r²SCAN+rVV10 predicts that orthorhombic AlRbSe2 [No. 70] has a Se a-axis RMS displacement at 298 K of 0.130 Å, a √⟨u_b²⟩ of Se at 298 K of 0.163 Å and a 298 K rms displacement ⟨u_c²⟩^(1/2) of selenium atoms of 0.157 Å.
r2SCAN meta-GGA predicts that CaAl2S4 [Cccm] has a S a-axis RMS displacement at 298 K of 0.090 Å, a √⟨u_b²⟩ of S at 298 K of 0.106 Å and a 298 K rms displacement ⟨u_c²⟩^(1/2) of sulfur atoms of 0.103 Å.
r2SCAN meta-GGA predicts that BaSn(PO4)2 [P-3] has a 298 K rms displacement ⟨u_c²⟩^(1/2) of oxygen atoms of 0.111 Å and a u_rms of O perpendicular to c at 298 K of 0.095 Å.
r2SCAN meta-GGA predicts that triclinic TiHf7O16 [No. 1] has an O a-axis RMS displacement at 298 K of 0.071 Å, a √⟨u_b²⟩ of O at 298 K of 0.072 Å and a 298 K rms displacement ⟨u_c²⟩^(1/2) of oxygen atoms of 0.069 Å.
r²SCAN+U predicts that monoclinic VTa2O6 [No. 12] has an O a-axis RMS displacement at 298 K of 0.082 Å, a √⟨u_b²⟩ of O at 298 K of 0.090 Å and a 298 K rms displacement ⟨u_c²⟩^(1/2) of oxygen atoms of 0.084 Å.
r2SCAN meta-GGA predicts that tetragonal RhTi2 [No. 139] has a 298 K rms displacement ⟨u_c²⟩^(1/2) of titanium atoms of 0.064 Å, a u_rms of Ti perpendicular to c at 298 K of 0.061 Å, a 298 K rms displacement ⟨u_c²⟩^(1/2) of rhodium atoms of 0.065 Å and a u_rms of Rh perpendicular to c at 298 K of 0.063 Å.
r²SCAN+rVV10 predicts that rhombohedral ZnCd4Te5 [No. 160] has a 298 K rms displacement ⟨u_c²⟩^(1/2) of cadmium atoms of 0.156 Å, a u_rms of Cd perpendicular to c at 298 K of 0.159 Å, a 298 K rms displacement ⟨u_c²⟩^(1/2) of zinc atoms of 0.138 Å, a u_rms of Zn perpendicular to c at 298 K of 0.142 Å, a 298 K rms displacement ⟨u_c²⟩^(1/2) of tellurium atoms of 0.132 Å and a u_rms of Te perpendicular to c at 298 K of 0.134 Å.
r2SCAN meta-GGA predicts that orthorhombic ZrY2O5 [No. 62] has an O a-axis RMS displacement at 298 K of 0.071 Å, a √⟨u_b²⟩ of O at 298 K of 0.069 Å and a 298 K rms displacement ⟨u_c²⟩^(1/2) of oxygen atoms of 0.071 Å.
r2SCAN meta-GGA predicts that scheelite-type yttrium orthoarsenate [No. 88] has a 298 K rms displacement ⟨u_c²⟩^(1/2) of yttrium atoms of 0.062 Å, a u_rms of Y perpendicular to c at 298 K of 0.064 Å, a 298 K rms displacement ⟨u_c²⟩^(1/2) of arsenic atoms of 0.062 Å, a u_rms of As perpendicular to c at 298 K of 0.054 Å, a 298 K rms displacement ⟨u_c²⟩^(1/2) of oxygen atoms of 0.077 Å and a u_rms of O perpendicular to c at 298 K of 0.076 Å.
r2SCAN meta-GGA gives tetragonal GaCuGeS4 [No. 82] a 298 K rms displacement ⟨u_c²⟩^(1/2) of sulfur atoms of 0.094 Å and a u_rms of S perpendicular to c at 298 K of 0.093 Å.
r²SCAN+rVV10 gives monoclinic Ba6Te2Se3S [No. 12] a Se a-axis RMS displacement at 298 K of 0.110 Å, a √⟨u_b²⟩ of Se at 298 K of 0.109 Å, a 298 K rms displacement ⟨u_c²⟩^(1/2) of selenium atoms of 0.110 Å, a S a-axis RMS displacement at 298 K of 0.116 Å, a √⟨u_b²⟩ of S at 298 K of 0.116 Å and a 298 K rms displacement ⟨u_c²⟩^(1/2) of sulfur atoms of 0.118 Å.
r²SCAN+U gives orthorhombic SnMnCaO4 [No. 74] a Ca a-axis RMS displacement at 298 K of 0.087 Å, a √⟨u_b²⟩ of Ca at 298 K of 0.087 Å, a 298 K rms displacement ⟨u_c²⟩^(1/2) of calcium atoms of 0.080 Å, a Mn a-axis RMS displacement at 298 K of 0.086 Å, a √⟨u_b²⟩ of Mn at 298 K of 0.090 Å and a 298 K rms displacement ⟨u_c²⟩^(1/2) of manganese atoms of 0.091 Å.
r²SCAN+U predicts that CoPO4 [Pnma] has a Co a-axis RMS displacement at 298 K of 0.072 Å, a √⟨u_b²⟩ of Co at 298 K of 0.077 Å, a 298 K rms displacement ⟨u_c²⟩^(1/2) of cobalt atoms of 0.070 Å, a P a-axis RMS displacement at 298 K of 0.064 Å, a √⟨u_b²⟩ of P at 298 K of 0.067 Å and a 298 K rms displacement ⟨u_c²⟩^(1/2) of phosphorus atoms of 0.069 Å.
r2SCAN meta-GGA gives marcasite lithium superoxide [No. 58] a Li a-axis RMS displacement at 298 K of 0.117 Å, a √⟨u_b²⟩ of Li at 298 K of 0.112 Å, a 298 K rms displacement ⟨u_c²⟩^(1/2) of lithium atoms of 0.130 Å, an O a-axis RMS displacement at 298 K of 0.091 Å, a √⟨u_b²⟩ of O at 298 K of 0.093 Å and a 298 K rms displacement ⟨u_c²⟩^(1/2) of oxygen atoms of 0.124 Å.
r²SCAN+rVV10 predicts that HfGeS3 [Pnma] has a S a-axis RMS displacement at 298 K of 0.149 Å, a √⟨u_b²⟩ of S at 298 K of 0.091 Å and a 298 K rms displacement ⟨u_c²⟩^(1/2) of sulfur atoms of 0.118 Å.
r2SCAN meta-GGA predicts that orthorhombic TiMg2SiN4 [No. 31] has a Mg a-axis RMS displacement at 298 K of 0.069 Å, a √⟨u_b²⟩ of Mg at 298 K of 0.068 Å, a 298 K rms displacement ⟨u_c²⟩^(1/2) of magnesium atoms of 0.080 Å, a Ti a-axis RMS displacement at 298 K of 0.056 Å, a √⟨u_b²⟩ of Ti at 298 K of 0.057 Å and a 298 K rms displacement ⟨u_c²⟩^(1/2) of titanium atoms of 0.063 Å.